Calculated properties

We ran RPBE on substitutional Ni on the Ru site at the Σ3 (111)[1-10] symmetric tilt grain boundary of CsCl-type RuAl (solute coverage of one atom per 0.62 nm²) (remark: not checked against measurements) and found that its segregation energy from a substitutional site in bulk RuAl (negative if bound) (most stable site) is 0.15 eV.